DFT results

According to HISS, V_Ga near the interface of SiO$_{2}$ on polar Al$_{0.25}$Ga$_{0.75}$N surfaces (5.8 Å into the Al$_{0.25}$Ga$_{0.75}$N from interface 1, the metal face, (0001), of Al$_{0.25}$Ga$_{0.75}$N against SiO$_{2}$, site bonded to 4 N) (remark: one site in one model; a metastable level in HSE06; the defect moves or rebonds away from this site; not converged with the cell's size; a broken-symmetry spin state; the same calculation in HSE06 missed its lab check) has a (+2/+1) charge transition level above the VBM of Al$_{0.25}$Ga$_{0.75}$N of 1.26 eV.

At the HISS level, an Al vacancy near the interface of Si3N4 on the polar faces of Al0.25Ga0.75N (5.8 Å into the Al0.25Ga0.75N from interface 1, the metal face, (0001), of Al0.25Ga0.75N against Si3N4, at a site bonded to 4 N) (remark: one site in one model; a metastable level in HSE06; the defect moves or rebonds away from this site; a broken-symmetry spin state; the same calculation in HSE06 missed its lab check) shows a (+2/+1) charge transition level above the VBM of Al$_{0.25}$Ga$_{0.75}$N of 0.49 eV.